First-principles data

At the r2SCAN+rVV10 level, the reaction O-H* + BMe3 → O-BMe2* + CH4 (first ligand exchange) on hydroxylated α-Al2O3(0001), with 15.3 bridging OH per nm² (1.37 nm² cell) shows a product bond length r(B–O) for the newly formed bond of 1.36 Å.